r2SCAN run on brannerite-type ZnV2O6, +2% uniaxial strain along [001], other dimensions held finished: electron effective mass m* = 1.73 m_0
vdW-DF-cx run on PbH3BrClF in Pnma finished: electron effective mass m* = 1.83 m_0